First-principles data

thallium lead triiodide (space group Cmcm)
functional: DFT-r2SCAN
remark: doubtful
orientationally averaged effective hole mass (harmonic average): 0.759 m₀

dithallium pentasulfide (space group C2/m)
functional: DFT-PBEsol
remark: doubtful: the gap is so narrow that the bands may be inverted
orientationally averaged effective hole mass (harmonic average): 0.293 m₀

C3H5N9 (space group P-1), at 1.5 GPa
functional: rVV10
remark: doubtful
orientationally averaged effective hole mass (harmonic average): 4.886 m₀

C$_{10}$H$_8$Br$_2$F$_2$N$_2$Pd (space group P$\bar{1}$)
functional: r²SCAN+rVV10
remark: doubtful
orientationally averaged effective hole mass (harmonic average): 3.309 m₀

hafnium(IV) sulfide (space group P$\bar{3}$m1), lattice parameters set to HfSe$_2$ values
functional: DFT-r2SCAN
orientationally averaged effective hole mass (harmonic average): 0.978 m₀

La$_2$Bi$_4$O$_8$BrCl (space group I4/mmm)
functional: DFT-r2SCAN
orientationally averaged effective hole mass (harmonic average): 0.953 m₀

CaIn$_2$SrCl$_6$ (space group R3)
functional: DFT-PBEsol
orientationally averaged effective hole mass (harmonic average): 4.162 m₀

Sr$_3$Bi$_2$Se$_4$Te$_2$ (space group R$\bar{3}$m)
functional: r²SCAN+D3(BJ)
orientationally averaged effective hole mass (harmonic average): 0.723 m₀
Voigt–Reuss–Hill shear modulus: 22.53 GPa
Young's modulus (Voigt–Reuss–Hill average): 55.80 GPa
elastic constant C$_{11}$: 77.38 GPa
elastic constant C$_{12}$: 20.16 GPa

AuBi$_3$O$_6$ (space group P2/m)
functional: DFT-PBEsol
remark: doubtful
orientationally averaged effective hole mass (harmonic average): 1.673 m₀

BaSrGeS$_4$ (space group P2$_1$/m), under uniaxial strain of -1.6% in the [100] direction
functional: DFT-r2SCAN
orientationally averaged effective hole mass (harmonic average): 0.732 m₀
strain energy E$_s$: 0.903 meV/atom
uniaxial tensile stress (negative in compression): -0.609 GPa

C$_4$H$_4$I$_2$CdN$_2$ (space group C2/c)
functional: DFT (LDA)
orientationally averaged effective hole mass (harmonic average): 0.634 m₀

Ag2ZnSiSTe3 (space group Cm)
functional: DFT-r2SCAN
orientationally averaged effective hole mass (harmonic average): 0.518 m₀

C$_{10}$H$_2$Cl$_2$O$_2$S$_2$ (space group C2/c)
functional: vdW-DF3-opt2
orientationally averaged effective hole mass (harmonic average): 1.716 m₀

C$_2$As$_2$F$_{12}$N$_2$Te$_4$ (space group P2$_1$/c), external pressure of 3 GPa
functional: r²SCAN+D3(BJ)
remark: doubtful
orientationally averaged effective hole mass (harmonic average): 2.248 m₀

C$_{24}$H$_{56}$BiI$_9$N$_4$ (space group P$\bar{1}$), +3% [010] uniaxial strain, lateral dimensions fixed
functional: HLE16
orientationally averaged effective hole mass (harmonic average): 4.990 m₀

InYAl2N4 (space group P3m1)
functional: mBJ
orientationally averaged effective hole mass (harmonic average): 0.676 m₀

B-ditantalum pentoxide, under uniaxial strain of -3% in the [100] direction
functional: AK13
remark: doubtful
orientationally averaged effective hole mass (harmonic average): 4.219 m₀

Ba$_2$Bi$_2$O$_5$ (space group P2$_1$/c), external pressure of 1.5 GPa
functional: DFT-r2SCAN
orientationally averaged effective hole mass (harmonic average): 1.429 m₀

hexasodium disilicate (space group P2/c), (001)-plane biaxial strain: +2%, cell clamped out of plane
functional: DFT-PBEsol
remark: doubtful
orientationally averaged effective hole mass (harmonic average): 7.008 m₀

caesium hydride (space group Pm$\bar{3}$m), +2% (111) biaxial strain
functional: WC
orientationally averaged effective hole mass (harmonic average): 0.420 m₀

CsRbPtCl$_4$Br$_2$ (space group I$\bar{4}$m2)
functional: DFT-PBEsol
remark: doubtful
orientationally averaged effective hole mass (harmonic average): 2.510 m₀

β-Y$_2$NCl$_3$ (space group C2/m)
functional: DFT-r2SCAN
orientationally averaged effective hole mass (harmonic average): 2.562 m₀

C$_3$H$_{12}$AlN (space group R3m), +2.4% (11$\bar{2}$0) biaxial strain
functional: rVV10
remark: doubtful
orientationally averaged effective hole mass (harmonic average): 3.293 m₀

copper(I) dicyanamide (space group Cmcm), under uniaxial strain of +2% in the [001] direction
functional: rev-vdW-DF2
remark: doubtful
orientationally averaged effective hole mass (harmonic average): 1.101 m₀

C14H12F4At2N2 (space group P21/c)
functional: HSE06+D3
remark: doubtful: two programs disagree under rVV10
orientationally averaged effective hole mass (harmonic average): 4.314 m₀

Al$_2$Se$_5$ (space group C2/m)
functional: r²SCAN+rVV10
orientationally averaged effective hole mass (harmonic average): 0.807 m₀

InSbF$_6$ (space group R$\bar{3}$)
functional: DFT-r2SCAN
remark: doubtful: two programs disagree under PBEsol
orientationally averaged effective hole mass (harmonic average): 4.266 m₀

YCuS2 (space group P3m1)
functional: optB86b-vdW
orientationally averaged effective hole mass (harmonic average): 0.556 m₀

C6H3I3 (space group P212121), at 1.5 GPa
functional: mTASK
orientationally averaged effective hole mass (harmonic average): 1.512 m₀

GaBN$_2$ (space group P3m1), +1% (0001) biaxial strain
functional: SCAN
orientationally averaged effective hole mass (harmonic average): 0.648 m₀
strain energy E$_s$: 2.596 meV/atom
half-trace of the in-plane stress tensor (compression negative): 4.989 GPa

Na$_2$ThSb$_2$ (space group P$\bar{3}$m1)
functional: HSEsol
remark: doubtful
orientationally averaged effective hole mass (harmonic average): 0.312 m₀

tetradymite-type Bi$_2$Se$_2$Te, +1.5% (11$\bar{2}$0) biaxial strain
functional: rev-vdW-DF2
orientationally averaged effective hole mass (harmonic average): 0.228 m₀
strain energy E$_s$: 2.685 meV/atom
half-trace of the in-plane stress tensor (compression negative): 0.914 GPa